First-principles data

PBEsol on HSE06 geometries run on diamond cubic Si (space group Fd-3m), Au on Si's site next to interstitial C, charge -2, spin 1/2, about Cs symmetry, nucleus: Si with 1 C at 1.86 Å, 3 Si at 2.30 to 2.49 Å and 1 Au at 2.42 Å, 1.86 Å from the atom with the most spin (remark: another electronic state than HSE06's; the isotropic part lacks core polarization) finished: isotropic ²⁹Si hyperfine coupling a = 10.6 MHz, axial ²⁹Si hyperfine coupling b (A∥ = a + 2b) = 0.41 MHz